{"compound": "barium tin arsenide Ba3Sn2As4", "space_group": "#14", "method": "DFT-LDA", "smallest first-neighbour distance of tin [angstrom]": 2.582, "distance from Sn to its farthest first-shell neighbor [angstrom]": 2.792}
{"compound": "Cu4SnSiO8", "space_group": "#10", "method": "GGA-PBE", "smallest first-neighbour distance of tin [angstrom]": 2.044, "distance from Sn to its farthest first-shell neighbor [angstrom]": 2.212}
{"compound": "Sn2Ge2Se3Te", "space_group": "#6", "method": "rev-vdW-DF2", "smallest first-neighbour distance of tin [angstrom]": 2.796, "distance from Sn to its farthest first-shell neighbor [angstrom]": 3.488}
{"compound": "monoclinic K2SnCl6", "method": "r2SCAN meta-GGA", "smallest first-neighbour distance of tin [angstrom]": 2.444, "distance from Sn to its farthest first-shell neighbor [angstrom]": 2.454}
{"compound": "Sn3Ge8Si3", "space_group": "#8", "method": "GGA-PBE", "smallest first-neighbour distance of tin [angstrom]": 2.589, "distance from Sn to its farthest first-shell neighbor [angstrom]": 2.800}
{"compound": "SnGeSi10", "space_group": "Cm", "method": "GGA-PBE", "smallest first-neighbour distance of tin [angstrom]": 2.527, "distance from Sn to its farthest first-shell neighbor [angstrom]": 2.579}
{"compound": "tin magnesium oxide SnMgO2", "space_group": "#11", "method": "GGA-PBEsol", "smallest first-neighbour distance of tin [angstrom]": 2.137, "distance from Sn to its farthest first-shell neighbor [angstrom]": 2.263}
{"compound": "tin silicide SnSi11", "space_group": "#8", "method": "r2SCAN meta-GGA", "smallest first-neighbour distance of tin [angstrom]": 2.522, "distance from Sn to its farthest first-shell neighbor [angstrom]": 2.577}